First-principles data

crystal, space group, functional, remark, formation enthalpy [eV per atom]
Au₈Fe₃, "C2/m, No. 12", AM05, doubtful: it includes the strain energy of another functional's geometry, 0.16
HfTiSSe3, Pm, r2SCAN+D3(BJ), -, -1.49
MgHgTe2, C2/c, GGA-PBEsol, -, -0.42
MgTi₃Zr₃Hf, "P3m1, No. 156", SOGGA, -, 0.09
Ga₂Ni₂ScSr, "P3̄m1, No. 164", GGA-PBEsol, -, -0.52
Sr3Sc2TiO9, P-3m1, GGA-PBEsol, -, -3.01
AlIn₂Se₄, "I4̄, No. 82", r²SCAN, -, -0.71
Sn₄Hg₄PNAs₆, "P1, No. 1", GGA-PBEsol, -, 0.10
Hf2SeS, P-3m1, HSE06, doubtful: it includes the strain energy of another functional's geometry, -1.36
NbZr₂ScC₄, "Imma, No. 74", r²SCAN, -, -0.90
Cd₅PbSe₄Te₂, "P3m1, No. 156", GGA-PBEsol, -, -0.43
VHf₃Se₇Te, "P3m1, No. 156", TM, doubtful: it includes the strain energy of another functional's geometry, -1.16